Calculated properties

According to r²SCAN-D4//ωB97X-D3(BJ), the silyl-transfer reaction ZnCl₂ + Si₂Cl₆ → Zn(SiCl₃)Cl + SiCl₄ in the gas phase (remark: not checked against measurements) has an activation enthalpy at 298 K relative to the separated reactants on the singlet surface of 139.4 kJ/mol.
At the r²SCAN-D4//ωB97X-D3(BJ) level, the gas-phase reaction Ru(C2H5)Cp(CO)2 + Si(OH)(NH2)3 → Ru(OSi(NH2)3)Cp(CO)2 + C2H6 (second reactant: a molecular model of a silanol on nitride; surface modeled: silicon nitride) (remark: not checked against measurements; another of the model's groups binds in the highest saddle, which may lie too low) shows an activation enthalpy at 298 K relative to the separated reactants on the singlet surface of 128.0 kJ/mol.
At the r²SCAN-D4//ωB97X-D3(BJ) level, the gas-phase abstraction Ir(cod)Cp + OH → Ir(cyclo[CH2CH2CHCHCH2CHCHCH])Cp + H2O (cod: 1,5-cyclooctadiene) (remark: the same calculation in ωB97M-V missed its lab check on activation energies) shows a Δ‡H at 298 K (doublet PES, referenced to separated reactants) of -46.1 kJ/mol.
At the CCSD(T)//ωB97X-D3(BJ) level, the vapor-phase ligand metathesis of RuH(O)F₃ with BH₃ giving RuH₂(O)F₂ and BH₂F (remark: not checked against measurements; a species has a lower, rearranged form; its basis overbinds saddles with such heavy atoms, so the barrier is probably too low) shows an activation enthalpy at 298 K relative to the separated reactants on the singlet surface of -13.3 kJ/mol.
At the PW6B95-D3(BJ)//ωB97X-D3(BJ) (ωB97X-V for some structures) level, the gas-phase reaction MoO2(acac)2 + SiH(NH2)3 → MoH(O)2(acac) + Si(NH2)3(OC(CH3)(CHC(O)(CH3))) (second reactant: a molecular model of a hydride on nitride; surface modeled: silicon nitride; acac: acetylacetonate) (remark: not checked against measurements; part of the path wasn't followed, so the barrier may be higher) shows an activation enthalpy at 298 K relative to the separated reactants on the singlet surface of 100.3 kJ/mol.
According to PW6B95-D3(BJ)//ωB97X-D3(BJ), the gas-phase protolysis InCp + HBr → InBr + CpH (remark: the same calculation in ωB97M-V missed its lab check on activation energies) has an activation enthalpy at 298 K relative to the separated reactants on the singlet surface of 27.2 kJ/mol.
At the PBE0-D3(BJ)//ωB97X-D3(BJ) level, Cl + SiH(CH₃)₃ → HCl + SiH(CH₂)(CH₃)₂ (abstraction, gas phase) (remark: the same calculation in ωB97M-V missed its lab check on activation energies; the saddle lies below the separated products) shows a Δ‡H at 298 K (doublet PES, referenced to separated reactants) of -33.9 kJ/mol.
According to rev-vdW-DF2//PBE0-D3(BJ), the gas-phase reaction CH2CCHNH2 → CHCCHNH + H2 (remark: the same calculation in ωB97M-V missed its lab check on main-group barriers) has an enthalpy barrier at 298 K for one step of 260.4 kJ/mol.
According to r²SCAN-D4//ωB97X-D3(BJ), the gas-phase protolysis In(CH3)3 + H2O2 → In(CH3)2(OOH) + CH4 (remark: the same calculation in ωB97M-V missed its lab check on activation energies) has an activation enthalpy at 298 K relative to the separated reactants on the singlet surface of 4.7 kJ/mol.